Simulation summary

VCrRh10 [Imm2, orthorhombic]
functional: PBEsol
ΔH_f: -0.16 eV/atom

carbon dioxide [Fm-3m, cubic]
functional: WC
remark: doubtful: it includes the strain energy of another functional's geometry
ΔH_f: 2.20 eV/atom

Sn5GeSe6 [C2/m]
functional: vdW-DF-cx
remark: doubtful: it includes the strain energy of another functional's geometry
ΔH_f: -0.48 eV/atom

TaPt2Ni [I4/mmm, tetragonal]
functional: PBEsol
ΔH_f: -0.68 eV/atom

Sr2Pt3LiAs4 [P-4m2]
functional: vdW-DF-C09
remark: doubtful: it includes the strain energy of another functional's geometry
ΔH_f: -0.84 eV/atom

InAsSSe2 [P3m1]
functional: r²SCAN+rVV10
ΔH_f: -0.40 eV/atom

LuAuOS [Cmme]
functional: mBEEF
remark: doubtful: it includes the strain energy of another functional's geometry
ΔH_f: -2.00 eV/atom

La2Co4GeSb3 [P-4m2, tetragonal]
functional: LDA
remark: doubtful: it includes the strain energy of another functional's geometry
ΔH_f: -0.55 eV/atom

bismuth oxide [R3m, rhombohedral]
functional: RPA@r²SCAN
ΔH_f: -1.15 eV/atom
experiment: Bi2O3 (P21/c): formation enthalpy = -577 kJ/mol, or -1.196 eV/atom (298 K)

MnAl2Pb [P6_3/mmc, hexagonal]
functional: RPA@r²SCAN
remark: doubtful: it includes the strain energy of another functional's geometry
ΔH_f: 0.24 eV/atom

Ba3Al2In4 [C2/m, monoclinic]
functional: PBEsol
ΔH_f: -0.39 eV/atom

InGa7Te3Se5 [P3m1]
functional: PET-OMat-S+D3(BJ) (machine-learned potential)
ΔH_f: -0.42 eV/atom